Simulation summary

- MoSeTe, sheet: HSEsol electron affinity 3.8 eV
- orthorhombic LaYO3 [Pnma], (100) surface, 12.1 Å film: HISS electron affinity 1.6 eV
- CdZnS2 [Pmn21], (110) surface, 6.8 Å film: rev-vdW-DF2 electron affinity 4.1 eV
- PbBi2Po4 [R-3m], sheet, 1 layer: HISS electron affinity 4.4 eV
- Li2CdSiS4 [I-4], (100) surface, 8.4 Å film: DFT-PBEsol electron affinity 3.0 eV
- Cr1 Li2 Na1 O4 [I4̄2m, tetragonal], (100) face, 12.5 Å film: DFT-HSE06 electron affinity 4.5 eV
- Fr1 Na2 S4 Sb1 [I4̄2m, tetragonal], (100) face, 3.7 Å film: r2SCAN+rVV10 electron affinity 3.2 eV
- Al5 As6 In1 [C2, monoclinic], (100) face, 12.2 Å film: DFT-r2SCAN electron affinity 4.2 eV